* (010)-oriented Cd2PbSe3 surface [C2/c, monoclinic], 6.2 Å film: TM (remark: doubtful: it includes the strain energy of another functional's geometry) surface energy γ 0.61 J/m2
* Sn2GaCuO6 [R3, rhombohedral]: r2SCAN meta-GGA lattice parameter a 5.322 Å, lattice parameter c 13.89 Å
* SnVSSe3 [Pm, monoclinic], isolated sheet, 2 layers: r2SCAN+D3(BJ) (remark: doubtful: the cells may differ in a second way, such as a distortion that only some of them made, so their differences needn't come from the stated change) highest spin magnetic moment among all atomic sites 1.382 Bohr magnetons
* CuH3NCl [I213], O substituting for Cl, 1 in 8: r2SCAN+D3(BJ)-ATM energy of substitution 1.85 eV
* VNbP [P31m, trigonal], neutral vacancy on the Nb sublattice (v_Nb), 27-atom cell, from the pure elements: r2SCAN+SOC (remark: doubtful: it includes the strain energy of another functional's geometry) formation energy E_f 2.85 eV
* Mo8Ti2Ge3Si3 [P1, triclinic]: DFT-LDA density of states within about 0.4 eV of the Fermi energy 0.587 states/eV per atom
* (100)-oriented Zn2Hg2MgSe5 surface [I-4m2, tetragonal], 6.2 Å film: PBEsol+D3(BJ) EA 4.28 eV
* (100)-oriented Ga2Co2Y surface [I4/mmm, tetragonal], 6.0 Å film: HSEsol calculated band-gap energy 0.00 eV